Computed values

O vacancy with two H inside, in non-crystalline In2O3, average over sites by HISS + transition-state theory with r²SCAN prefactors (remark: a learned potential made the glass; not checked against measurements; in r2SCAN it would probably ionise first at some sites) => common logarithm of the lowest-barrier rate per second for one of two metal-bound H moving to form a hydroxyl, the other H staying on metal, q = 0, 100 °C -4.7, common logarithm of the lowest-barrier rate per second for one of two metal-bound H moving to form a hydroxyl, the other H staying on metal, q = 0, 250 °C 0.4, common logarithm of the lowest-barrier rate per second for one of two metal-bound H moving to form a hydroxyl, the other H staying on metal, q = 0, 400 °C 3.3
beta-silicon nitride, silicon self-interstitial, M_tot = 1 μ_B at q = -3, M_tot = 0 μ_B at q = -4, metastable state at q = -4 by HSE06 (remark: an unsure charge correction; such values missed their lab check) => PL band width W(0 K) for hole capture by the -4 state 0.55 eV
process SnCl3(OCH2CF3)(g) + e⁻ → SnCl2(OCH2CF3)(g) + Cl⁺(g) + 2e⁻ by ωB97M-V//ωB97X-D3(BJ) (remark: not checked against measurements) => thermochemical threshold at 0 K 16.53 eV
amorphous In-Ga-Zn oxide (In:Ga:Zn = 2:3:1), O atom (bonded to 3 In and 1 Zn; 3.09 Å from the defect) at interstitial H (charge -1; as H on metal; nearest metals Zn at 1.6 Å, Ga at 1.9 Å, Zn at 2.3 Å, Ga at 2.8 Å and Ga at 3.0 Å) by r2SCAN (remark: not checked against measurements; a learned potential made the glass; usually not the lowest form at this charge; without the cell's charged background, about 0.2 eV higher per unit of positive charge; with the core hole its sign may differ) => initial-state O 1s core-level shift (CLS) from the mean O binding energy in the defect-free film 0.39 eV, initial-state O 1s core-level shift (CLS) from the same atom's binding energy in the pristine structure -0.17 eV
short-circuited Rh(111)/wurtzite ZnO(0001)/Rh(111) capacitor, 8 cation layers, fcc rhodium pseudomorphic to the film, single ferroelectric domain, abrupt junctions by RPBE on r²SCAN+rVV10 geometries (remark: the same calculation in HSE06 missed its lab check; carriers spilled into the film in r2SCAN+rVV10, so barriers and fields reflect a pinned band edge, not the interface) => Schottky barrier for electrons ΦBn (P away from the contact) -0.47 eV, EC − EF at the interface that the polarisation points towards 0.19 eV, p-type SBH (polarization away from the interface) 1.38 eV, p-type SBH (polarization into the interface) 0.72 eV
CuBe2 (space group Fd-3m) by r2SCAN => lattice parameter a 5.961 Å; vs measured: a = 5.95 Å (Cu2Mg type (C15))
gas-phase reaction SiPh(OMe)3 + NH3 → SiPh(NH2)(OMe)2 + MeOH by ωB97M-V//PBE0-D3(BJ) (remark: not checked against measurements; the barrier from the reactants' complex may be much higher) => HTS − ΣH(separated reactants) at 298 K, one step 118.8 kJ/mol, GTS − ΣG(separated reactants) at 298 K and 1 bar, one step 171 kJ/mol, GTS − ΣG(separated reactants) at 500 K and 1 bar, one step 206 kJ/mol, GTS − ΣG(separated reactants) at 700 K and 1 bar, one step 239 kJ/mol
gas-phase electron-impact dissociative ionization e + Ni(CO)(PF3) → Ni(CO)⁺ + PF3 + 2e by ωB97M-V//ωB97X-D3(BJ) (remark: not checked against measurements; far from the other functionals) => thermochemical threshold at 0 K 8.64 eV
splitting of surface-bound C2H2 into 2 surface-bound CH fragments on aluminum-terminated Al3Ta(110) by harmonic transition-state theory on rev-vdW-DF2 (remark: this method missed its lab check on barriers) => log10 k_fwd (s⁻¹) at 200 °C 5.1, log10 k_fwd (s⁻¹) at 300 °C 6.5, log10 k_fwd (s⁻¹) at 400 °C 7.6, log10(k_rev/s⁻¹) at 300 °C, per site at unit coverages 7.0, log10 of the reaction probability per incident gas molecule at 300 °C 0.0
gaseous GeH3(SMe), name: (methanethiolato)germane by ωB97M-V//ωB97X-D3(BJ) (remark: not checked against measurements; the ion is at best metastable) => adiabatic electron affinity -0.28 eV, negative-ion vertical detachment energy 1.30 eV
orthorhombic TiSi2 (titanium disilicide) (space group Fddd), C54 phase, b < a < c, uniaxial tension along [011], all other stress components relaxed by r2SCAN => lowest vibrational frequency of a small supercell strained 10% in tension (rigid translations removed, imaginary shown as negative) 3.26 THz
amorphous InGaZnO4, Ga atom (bonded to 4 O; 3.96 Å from the defect) at an O vacancy holding one H (charge -1; as H on metal; the missing O was bonded to 3 In and 1 Ga; nearest metals Ga at 1.5 Å, Zn at 1.9 Å, Ga at 2.2 Å, Zn at 3.2 Å and Ga at 3.3 Å) by LAK on r²SCAN geometries (remark: such values missed their lab check; a learned potential made the glass; metals trap two of the electrons, and in HSE06 such forms are almost never as stable as charge +1) => NQCC C_Q for Ga-71 -14.2 MHz
aqueous-phase conversion of [La(H2O)9]³⁺ to [La(HO2)(H2O)7]²⁺ by uptake of HO2⁻ and loss of 2 H2O, ligand, in any protonation state: peroxide by r²SCAN-D4/SMD//B3LYP-D4 with no outer waters (remark: the same calculation in ωB97M-V/SMD missed its lab check; the method's mean absolute error on like measurements is 8.8 log units) => log₁₀ K_bind (25 °C) 11.6
Mo(C5H7O2)3 adsorbed on the (110) facet of Mo, acac: acetylacetonate by detailed balance with unit sticking on optB88-vdW//rev-vdW-DF2 (remark: the same calculation in rev-vdW-DF2 missed its lab check on binding energies) => log10 of the thermal desorption rate constant k_des in s⁻¹ at 200 °C -46.7, log10 of the thermal desorption rate constant k_des in s⁻¹ at 300 °C -34.3, log10 of the thermal desorption rate constant k_des in s⁻¹ at 400 °C -25.7
Ga2O3 (amorphous), Ga atom (bonded to 4 O; 3.59 Å from the defect) at an O vacancy holding one H (charge -1; as H on metal; the missing O was bonded to 3 Ga; nearest metals Ga at 1.1 Å, Ga at 1.6 Å, Ga at 2.5 Å, Ga at 3.1 Å and Ga at 3.4 Å) by LAK on r²SCAN geometries (remark: such values missed their lab check; a learned potential made the glass; metals trap two of the electrons, and in HSE06 such forms are almost never as stable as charge +1) => NQCC C_Q for Ga-71 16.4 MHz
alpha-quartz SiO2 (space group P3221), N on O's site, charge -1, C1 symmetry by RPBE at r²SCAN's lattice => interatomic distance d_N–Si from the defect N, averaged over 2 adjacent Si atoms 1.627 Å
Cu2O(100) with 5.6 bridging OH per 100 Å² (model for the native oxide on copper), reaction Ru(EtCp)2 → C14H17Ru* + H* (by C-H scission, and then H2O leaves to the gas, taking the surface's OH with it; Ru(EtCp)2 = bis(ethylcyclopentadienyl)ruthenium), 1.43 nm² supercell by optB88-vdW//r²SCAN+rVV10 (remark: not checked against measurements) => reaction energy to the adsorbed products relative to the separated reactants (annealed surface) -0.95 eV, net reaction energy with reactants and products at infinite separation and the surface annealed -0.46 eV, energy required to desorb the gaseous product 0.49 eV
Si(100)-(2×1) with H-Si-Si-H surface dimers (one H per dimer atom), tetrakis(dimethylamido)molybdenum adsorbed, 1.18 nm² supercell by transition-state theory on HSE06-D3(BJ)//r²SCAN+rVV10 (remark: not checked against measurements; an electron probably moves on adsorption) => activation energy of non-dissociative desorption at 250 °C (Arrhenius) 0.72 eV, log10 of the rate coefficient for molecular desorption in s⁻¹ at 150 °C 9.6, log10 of the rate coefficient for molecular desorption in s⁻¹ at 250 °C 11.3, log10 of the rate coefficient for molecular desorption in s⁻¹ at 350 °C 12.4, log10 of the rate coefficient for molecular desorption in s⁻¹ at 450 °C 13.1
gas-phase reaction InMe2(iPr-amd) → InMe2 + iPr-amd, iPr-amd: N,N'-diisopropylacetamidinato by a collision-limit estimate on ωB97M-V//PBE0-D3(BJ) (remark: not checked against measurements) => upper-limit estimate of log10(k∞ / s⁻¹) at T = 200 °C -20.0, upper-limit estimate of log10(k∞ / s⁻¹) at T = 300 °C -12.9, upper-limit estimate of log10(k∞ / s⁻¹) at T = 400 °C -7.9
reaction Ir(C2H4)2(acac)(g) + 47/2 H2O2(g) → Ir(s) + 9 CO2(g) + 31 H2O(g), acac: acetylacetonate by r²SCAN+rVV10//rev-vdW-DF2 (remark: this method missed its lab check, putting depositions too far uphill) => electronic reaction energy ΔEr -76.02 eV, free energy of reaction, ΔGr, at 200 °C and a partial pressure of 1 bar for each gas -86.54 eV, free energy of reaction, ΔGr, at 300 °C and a partial pressure of 1 bar for each gas -88.61 eV, free energy of reaction, ΔGr, at 400 °C and a partial pressure of 1 bar for each gas -90.63 eV
aqueous cleavage of the B-N bond of B(OH)2-NHBH2 (a cluster model of boron nitride) by F⁻, microsolvated by 3 extra waters, 1 mol/L etchant, associative route by ωB97M-V/C-PCM//B3LYP-D4 (remark: this method missed its lab check; the change with temperature is unreliable) => log10 of the Eyring rate constant per bond (s⁻¹) at 80 °C and 1 M etchant -5.3
hexagonal indium nitride, lanthanum-on-indium substitution by r2SCAN => dNN(La–N) at q = 0 2.35 Å, La dopant offset from the lattice site at q = 0 0.03 Å
monoclinic HfZrO4 (HZO) (space group P2_1), silicon-on-hafnium substitution, chemically ordered alloy by r2SCAN => dNN(Si–O) at q = 0 1.76 Å, Si dopant offset from the lattice site at q = 0 0.28 Å, dNN(Si–O) at q = -1 1.69 Å, Si dopant offset from the lattice site at q = -1 0.57 Å, dNN(Si–O) at q = -2 1.76 Å, Si dopant offset from the lattice site at q = -2 0.50 Å
Ga-site Al with added F close to the a-Al2O3/a-InGaZnO4 interface, 2.2 Å from interface 1 on the amorphous InGaZnO4 side by TASK (remark: one site in one model; one charge is only metastable; the glass itself may hold the carrier; an unsure charge correction; the same calculation in HSE06 missed its lab check) => trap energy ET − EV for the +1/-1 transition, with respect to the a-InGaZnO4 valence band -0.27 eV, trap energy ET − EV for the 0/-1 transition, with respect to the a-InGaZnO4 valence band -0.64 eV
ZrO2:Y,Gd (P21/c monoclinic), Y on 6.25% and Gd on 6.25% of cation sites, compensating vacancies on 3.12% of O sites, stress-free, Zr28Y2Gd2O62 SQS supercell, one configuration by r²SCAN+rVV10 (remark: not checked against measurements) => bulk modulus K (VRH) 180 GPa, G_VRH 84 GPa
an adlayer of atomic Cl on Co/Si-terminated CoSi2(110), 1.21 nm² cell by r²SCAN+rVV10//rev-vdW-DF2 (remark: not checked against measurements) => mean energy of formation per adsorbate from Cl2(g) at 10.7 per nm² -1.92 eV, mean energy of formation per adsorbate from Cl2(g) at 13.2 per nm² -1.48 eV
an O vacancy in amorphous In-Ga oxide (In:Ga = 3:1), Fermi level at the conduction band minimum, against ½O2 by DD-PBE0 (remark: a learned potential made the glass; not checked against measurements) => sample-to-sample standard deviation of E_form at the most favourable site, charge state +2 0.24 eV, sample-to-sample standard deviation of E_form at the most favourable site, charge state 0 0.12 eV
gas-phase dissociative electron attachment e⁻ + CuH(acac) → CuH⁻ + acac, acac: acetylacetonato by ωB97M-V//ωB97X-D3(BJ) (remark: not checked against measurements) => thermochemical threshold at 0 K 2.19 eV
amorphous In-Ga-Zn oxide (In:Ga:Zn = 1:1:2), O atom (neighbours Zn at 1.87 Å (which has 4 O), In at 2.12 Å (5 O), In at 2.15 Å (6 O), Zn at 2.23 Å (5 O); 2.39 Å from the defect) at interstitial H (charge 0; as H on metal; nearest metals Zn at 1.8 Å, Ga at 2.7 Å, Zn at 2.9 Å, In at 2.9 Å and In at 3.2 Å) by LAK on r²SCAN geometries (remark: a learned potential made the glass; the structure isn't a minimum in HSE06; this form is never the stable one in HSE06) => s-orbital spin population in the atom's PAW sphere 0.006 electrons, np↑ − np↓ within the atomic PAW sphere 0.071 electrons
gas-phase reaction Si2Cl6 → SiCl4 + SiCl2 by PBE0-D3(BJ) (remark: the same calculation in ωB97M-V missed its lab check on main-group barriers) => single-step activation enthalpy at 298 K 189.9 kJ/mol, activation entropy ΔS‡ at 298 K, 1 bar, one step 5 J/(mol K)
aqueous conversion of [Ni(SO4)(H2O)5] (octahedral, triplet, ligand bound by 1 sulfuryl O) to [Ni(SO4)(H2O)4] (octahedral, triplet, ligand bound by 2 sulfuryl O), balanced by liquid water; ligand, in any protonation state: sulfate by r²SCAN-D4/SMD//B3LYP-D4 with no outer waters (remark: not checked against measurements) => standard Gibbs energy change (ΔG°, 25 °C) 15.6 kJ/mol
gas-phase abstraction reaction of MoOF4 with SiCl3 to give MoOF3 and SiCl3F by CCSD(T)//ωB97X-D3(BJ) (remark: the same calculation in ωB97M-V missed its lab check on transition metals' reaction enthalpies) => ΔrH(298 K) -221.2 kJ/mol